4H-silicon carbide, Sc-B pair (Sc(Si)–B(Si)), 4H structure, net charge -1, Cs-symmetric geometry
functional: HSE06 at r2SCAN's lattice
average distance between the defect B atom and 3 neighboring C atoms: 1.721 Å